First-principles data

O–Sr pair (neutral atoms, isolated), unrestricted formalism, lowest electronic state obtained by scalar-relativistic r²SCAN => expectation value of S² (0.15 Å apart) 2.00, expectation value of S² (0.2 Å apart) 2.00, expectation value of S² (0.25 Å apart) 2.00, expectation value of S² (0.3 Å apart) 2.00, expectation value of S² (0.35 Å apart) 2.00, expectation value of S² (0.4 Å apart) 0.00
4-atom Ru nucleus on low-cristobalite SiO₂(101) covered with 4.9 Si-CH₃ moieties per nm², lowest-energy isomer identified, without surface reaction by r²SCAN+rVV10 (remark: this method missed its lab check; rests on an intact structure that is metastable against reacting with the surface) => binding energy per atom against isolated adatoms (positive if bound) 2.16 eV, energy to detach one atom as an isolated adatom 3.28 eV, energy per atom relative to the bulk metal 3.71 eV, binding energy per atom against free atoms (positive if bound) 2.96 eV, energy to split into adsorbed clusters of 2 and 2 atoms 4.70 eV
NiSi (nickel monosilicide) [Pnma], (010) surface plane, axes: 5.2 × 3.4 × 5.6 Å by RPBE//rev-vdW-DF2 (remark: not checked against measurements) => work function 4.67 eV; vs experiment: NiSi (Pnma): work function 4.84 eV
elementary step Mo(CO)₆* + O* ⟶ Mo(CO)₅* + CO₂* on O-precovered Mo(110) at 9.1 O per nm², cell cross-section 1.75 nm^2 by RPBE//rev-vdW-DF2 (remark: the barrier may be too high, as the path starts above the reactants' lowest state; the saddle has no imaginary mode on a rigid slab) => activation barrier from the separately adsorbed reactants 2.69 eV
adlayer of chd on Ir(211), 1.09 nm² cell, chd: 1,3-cyclohexadiene by RPBE//rev-vdW-DF2 (remark: not checked against measurements; a forced packing, past saturation) => mean adsorption energy per adsorbate (negative if bound) (3.7 per nm²) 0.18 eV
OH-terminated amorphous Al₂O₃ (7.2 OH nm⁻²), tricarbonyl(trimethylenemethane)ruthenium adsorbed on a full inhibitor layer of butylphosphonic acid (bound by BuPO3H2 + OH* → PC4H10O3* + H2O; 5.4 per nm²), less one molecule per cell,, simulation cell cross-section 1.11 nm² by transition-state theory on rev-vdW-DF2//r²SCAN+rVV10 (remark: not checked against measurements; one patch of a glass that a learned potential made; the reference layer relaxed to a lower form; the slab has a lower form; with estimated vibrations) => log10 of the rate constant of molecular desorption in s⁻¹ (150 °C) 12.5
layered hexagonal (held flat) AlN with Sc on 8.33% of the cation sites, clamped to the wurtzite phase's (0001) plane at +3% biaxial strain, one quasi-random Al44Sc4N48 cell by r²SCAN+rVV10 => effective coordination number of Al 4.2, mean bond length of Al 1.904 Å, effective coordination number of Sc 4.7, mean bond length of Sc 2.058 Å, effective coordination number of N 4.2, mean bond length of N 1.914 Å
amorphous 1:3:2 indium-gallium-zinc oxide, Ga atom (with a share of the trapped electrons; neighbours O at 1.87, 1.91 and 1.97 Å; nearest metal Ga at 2.54 Å; 3.46 Å from the defect) at interstitial H (charge -1; as a hydroxyl; nearest metals Ga at 2.4 Å, In at 2.7 Å, In at 2.8 Å, Ga at 3.1 Å and Zn at 3.4 Å) by LAK on r²SCAN geometries (remark: such values missed their lab check; a learned potential made the glass; metals trap two of the electrons, and in HSE06 such forms are almost never as stable as charge +1; the sign means little, as η is near 1) => quadrupole coupling C_Q of ⁷¹Ga 18.8 MHz, field-gradient asymmetry η 1